Computed values

## FeMnSi₂Zr₂ (space group Pmc2₁)
DFT-r2SCAN results
remark: the magnetic order is undecided
net magnetic moment: 0.00 μB per atom

## Sc4B2N3 (space group P-3m1)
DFT-r2SCAN results
bulk modulus: 205 GPa

## χ-Co₃W
DFT-r2SCAN results
density: 13.02 g/cm³
energy above competing phases: 88 meV/atom
cohesive energy: 5.45 eV/atom
states at Fermi level: 0.67 per eV per atom

## B₆HfTa₂ (space group P6/mmm)
DFT-PBEsol results
bulk modulus: 300 GPa

## HfN₃Y₂ (space group Immm)
DFT-r2SCAN results
net magnetic moment: 0.00 μB per atom

## O₅Sc₃Tl (space group Pnma)
DFT-HSE06 results
formation energy: -3.12 eV per atom

## BF₄K (space group Ia3̄d)
DFT-r2SCAN results
net magnetic moment: 0.00 μB per atom

## CdLu₂Se₄ (space group Fd3̄m)
r2SCAN+rVV10 results
density: 6.80 g/cm³
energy above competing phases: -5 meV/atom
cohesive energy: 4.75 eV/atom
experiment: density = 6.7 g/cm³ (spinel)